Computed values

[DFT (PBEsol)] ordered Mo₀.₅W₀.₅Al₅ (space group No. 149), superlattice with 1/1 periodicity: isotropic aggregate VS = 4.505 km s⁻¹, Debye temperature from elastic constants = 597.8 K